First-principles data

Compound	Symmetry	Method	Formation energy [eV per atom]	lab value
tetragonal Mn2SiO4	I-42d	DFT (r2SCAN)	-2.4	Mn2SiO4 (Pnma): formation enthalpy = -1730.5 kJ/mol, or -2.5622 eV/atom (298 K)